DFT results

monoclinic CoPtNi2Si4 (cobalt platinum nickel silicide) [P21/m], (100)-oriented surface, 7.7 Å thick film by GGA-PBEsol -> density of states within about 0.2 eV of the Fermi energy 0.448 states/eV per atom
WSi2 (tungsten silicide), thin (001)-oriented layer, thickness ~12 Å, As replacing the outermost Si atoms by RPBE -> density of states within about 0.2 eV of the Fermi energy 0.684 states/eV per atom